DFT results

VASP (r2SCAN) run on GaAs with 1.8×10¹⁴ cm⁻³ Ge at +0.3% strain finished: binding energy = 28.2 meV, root-mean-square radius = 3.53 nm, carrier freezeout temperature (Tfo) = 48.3 K